DFT results

CaSc2Au3 (space group P4/mmm), in the unit cell of CaY2Au3 / r2SCAN meta-GGA / mean distance to the nearest neighbour 3.022 Å / mean distance from the Sc site to its 8 nearest neighbours 2.989 Å
LaPt3Al2 (space group P6/mmm), strained +4.5% in shear between [0001] and [11-20] / r2SCAN meta-GGA / mean distance to the nearest neighbour 2.645 Å / shortest distance from Al to its first shell of neighbours 2.515 Å / longest distance from Al to its first shell of neighbours 2.613 Å
ScNbCo4 (space group F-43m), ε_biax = +2% in the (110) plane, all other strains zero / r2SCAN meta-GGA / mean distance to the nearest neighbour 2.518 Å / shortest distance from Nb to its first shell of neighbours 2.796 Å / longest distance from Nb to its first shell of neighbours 2.957 Å
shirokshinite (KNaMg2Si4O10F2), -4.5% axial strain along [100] at fixed cross-section / r2SCAN meta-GGA / mean distance to the nearest neighbour 1.771 Å / shortest distance from Si to its first shell of neighbours 1.582 Å / longest distance from Si to its first shell of neighbours 1.637 Å
NbVF6 (space group I4/mmm), ε_biax = +4.5% in the (001) plane, all other strains zero / DFT (PBEsol) / mean distance to the nearest neighbour 2.018 Å / shortest distance from F to its first shell of neighbours 1.969 Å / longest distance from F to its first shell of neighbours 2.108 Å
VRuSb (space group F-43m), in the unit cell of VFeSb / DFT (PBEsol) / mean distance to the nearest neighbour 2.478 Å / mean distance from the Ru site to its 8 nearest neighbours 2.478 Å
Sc4CB (space group P2/m), in the unit cell of Sc4CN / r2SCAN meta-GGA / mean distance to the nearest neighbour 2.231 Å / mean distance from the B site to its 6 nearest neighbours 2.318 Å
cesium hexafluorozirconate (space group P-3m1), in the unit cell of Cs2TiF6 / r2SCAN meta-GGA / mean distance to the nearest neighbour 2.239 Å / mean distance from the Zr site to its 6 nearest neighbours 2.016 Å
YNi2Si2 (space group I4/mmm), +2% biaxial strain in the (110) plane, other dimensions held / r2SCAN meta-GGA / mean distance to the nearest neighbour 2.461 Å / shortest distance from Ni to its first shell of neighbours 2.312 Å / longest distance from Ni to its first shell of neighbours 2.312 Å
NbPtGa (space group F-43m), +2% axial strain along [001] at fixed cross-section / r2SCAN meta-GGA / mean distance to the nearest neighbour 2.627 Å / shortest distance from Ga to its first shell of neighbours 2.627 Å / longest distance from Ga to its first shell of neighbours 2.627 Å
Mn2FeIn (space group F-43m), in the unit cell of Mn2FeAl / r2SCAN meta-GGA / mean distance to the nearest neighbour 2.589 Å / mean distance from the In site to its 8 nearest neighbours 2.589 Å
CsCaCO3F (space group P-6m2), in the unit cell of CsPbCO3F / r2SCAN meta-GGA / mean distance to the nearest neighbour 1.891 Å / mean distance from the Ca site to its 8 nearest neighbours 2.664 Å
Sr2STe (space group P4/mmm), in the unit cell of Ba2STe / HSE06 hybrid DFT / mean distance to the nearest neighbour 3.379 Å / mean distance from the Sr site to its 6 nearest neighbours 3.380 Å
ScSF (space group P4/nmm), in the unit cell of YSF / r2SCAN meta-GGA / mean distance to the nearest neighbour 2.562 Å / mean distance from the Sc site to its 4 nearest neighbours 2.433 Å
GaAl4P4As (space group R3m), in the unit cell of GaAl4P4Sb / r2SCAN meta-GGA / mean distance to the nearest neighbour 2.420 Å / mean distance from the As site to its 4 nearest neighbours 2.469 Å
dimagnesium carbide (space group Fm-3m), ε_biax = +2.25% in the (110) plane, all other strains zero / r2SCAN meta-GGA / mean distance to the nearest neighbour 2.363 Å / shortest distance from Mg to its first shell of neighbours 2.363 Å / longest distance from Mg to its first shell of neighbours 2.403 Å
Ti2Nb2N3 (space group I4/mmm), in the unit cell of Ti2Mo2N3 / r2SCAN meta-GGA / mean distance to the nearest neighbour 2.066 Å / mean distance from the Nb site to its 4 nearest neighbours 2.102 Å
Cu2TeBr6 (space group R-3), +2.4% uniaxial strain parallel to [1-100] / HSE06+D3 / mean distance to the nearest neighbour 2.416 Å / shortest distance from Te to its first shell of neighbours 2.719 Å / longest distance from Te to its first shell of neighbours 2.733 Å
Ag2HgSnS3Se (space group Cm), +2% axial strain along [010] at fixed cross-section / r2SCAN meta-GGA / mean distance to the nearest neighbour 2.501 Å / shortest distance from Sn to its first shell of neighbours 2.432 Å / longest distance from Sn to its first shell of neighbours 2.559 Å
Cd2Zn3S2Se3 (space group Imm2), -2.25% axial strain along [010] at fixed cross-section / r2SCAN meta-GGA / mean distance to the nearest neighbour 2.444 Å / shortest distance from S to its first shell of neighbours 2.349 Å / longest distance from S to its first shell of neighbours 2.520 Å
Fr2WOCl5 (space group I4mm), ε_biax = +3% in the (001) plane, all other strains zero / r2SCAN meta-GGA / mean distance to the nearest neighbour 2.562 Å
Cu2CdSiTe4 (space group I-42m), in the unit cell of Cu2ZnSiTe4 / r2SCAN meta-GGA / mean distance to the nearest neighbour 2.556 Å / mean distance from the Cd site to its 4 nearest neighbours 2.783 Å
Pb3Si5 (space group I-42m), on the lattice of Sn3Si5 / r2SCAN meta-GGA / mean distance to the nearest neighbour 2.439 Å / mean distance from the Pb site to its 4 nearest neighbours 2.616 Å
Sn5Pb3Si2 (space group Cm), in the unit cell of Sn5Ge3Si2 / r2SCAN meta-GGA / mean distance to the nearest neighbour 2.580 Å / mean distance from the Pb site to its 4 nearest neighbours 2.726 Å
Ba2AsPS6 (space group R3), in the unit cell of Ca2AsPS6 / rVV10 / mean distance to the nearest neighbour 2.320 Å / mean distance from the Ba site to its 6 nearest neighbours 3.312 Å
HfZrPd4 (space group F-43m), on the lattice of HfZrNi4 / r2SCAN meta-GGA / mean distance to the nearest neighbour 2.576 Å / mean distance from the Pd site to its 6 nearest neighbours 2.436 Å
L12 Fe3Ga (space group Pm-3m), ε_biax = +2% in the (001) plane, all other strains zero / r2SCAN meta-GGA / mean distance to the nearest neighbour 2.600 Å / shortest distance from Fe to its first shell of neighbours 2.600 Å / longest distance from Fe to its first shell of neighbours 2.626 Å
MgZrCuAg (space group F-43m), in the unit cell of MgZrAuAg / r2SCAN meta-GGA / mean distance to the nearest neighbour 2.897 Å / mean distance from the Cu site to its 8 nearest neighbours 2.897 Å
Cd2Pb3S3Se2 (space group Imm2), in the unit cell of Cd2Hg3S3Se2 / r2SCAN meta-GGA / mean distance to the nearest neighbour 2.538 Å / mean distance from the Pb site to its 4 nearest neighbours 2.705 Å
anatase titanium dioxide (space group I41/amd), strained +1.5% in shear between [001] and [100] / r2SCAN meta-GGA / mean distance to the nearest neighbour 1.932 Å / shortest distance from Ti to its first shell of neighbours 1.931 Å / longest distance from Ti to its first shell of neighbours 1.987 Å
NbPt2Se4Te2 (space group C2/m), in the unit cell of VPt2Se4Te2 / rVV10 / mean distance to the nearest neighbour 2.641 Å / mean distance from the Nb site to its 6 nearest neighbours 2.681 Å
Cu3Al (space group Imm2), in the unit cell of Ag3Al / DFT (PBEsol) / mean distance to the nearest neighbour 2.789 Å / mean distance from the Cu site to its 12 nearest neighbours 2.845 Å